| Compound | Space group | System | Method | Remark | Result |
|---|---|---|---|---|---|
| ordered Si0.5Ge2.5N4 | Pm, no. 6 | neutral point defect V_N (site 5 of 8), 28-atom host supercell | GGA-PBE | doubtful | total spin magnetic moment of the cell 0.386 μB; maximum atom-resolved spin moment 0.054 μB |
| Zn5S3Se2 | R3m | (11-20) surface, 3.9 Å film | LDA | - | ionization energy 6.1 eV |
| V2Mo2SeTe7 | P3m1, no. 156 | - | HSE06 | - | maximum atom-resolved spin moment 1.376 μB |
| Rb2Se3 | Cmc2_1, no. 36 | - | GGA-PBEsol | - | formation energy -0.8 eV atom⁻¹ |